According to rev-vdW-DF2, monoclinic Al₂IBr (C2/m) has an Al-site bond distance averaged over the first neighbor shell of 2.566 Å.
At the DFT (PBEsol) level, monoclinic LaAl₄ScO₉ (Cm) shows an Al-site bond distance averaged over the first neighbor shell of 2.098 Å.
At the DFT (r2SCAN) level, monoclinic InAl₂NSb₂ (Cm) shows an Al-site bond distance averaged over the first neighbor shell of 1.818 Å.
According to DFT (r2SCAN), CdAl2SiO6 (R3) (remark: doubtful: the result may have an error that comes from the set-up or the analysis) has an Al-site bond distance averaged over the first neighbor shell of 1.922 Å.
At the DFT (r2SCAN) level, Al6NP3As2 (Pm) shows an Al-site bond distance averaged over the first neighbor shell of 2.300 Å.
At the DFT (r2SCAN) level, monoclinic Al₄N₂PAs (Cm) shows an Al-site bond distance averaged over the first neighbor shell of 2.069 Å.
According to DFT (r2SCAN), SbAl3N4 (Cm) has an Al-site bond distance averaged over the first neighbor shell of 1.844 Å.
At the DFT (r2SCAN) level, monoclinic MgCd₂Sc₆Al₃ (C2/m) shows an Al-site bond distance averaged over the first neighbor shell of 3.150 Å.
According to DFT (r2SCAN), monoclinic Al₃BNAs₃ (Cm) (remark: doubtful: the result may have an error that comes from the set-up or the analysis) has an Al-site bond distance averaged over the first neighbor shell of 2.245 Å.